Simulation summary

dolomite-type MgB2SnO6 by DFT-PBEsol => lowest optical phonon at the zone centre (negative if imaginary) 206.8 cm⁻¹, mean lattice thermal conductivity at 300 K 14.49 W/(m K), lattice thermal conductivity across the c axis at 300 K 16.01 W/(m K), lattice thermal conductivity along the c axis at 300 K 11.46 W/(m K), mean lattice thermal conductivity at 300 K with a single isotope of each element 15.10 W/(m K)
Hf2TiC2N [P3m1] by PET-OMAD-S (machine-learned potential) => formation energy -1.33 eV per atom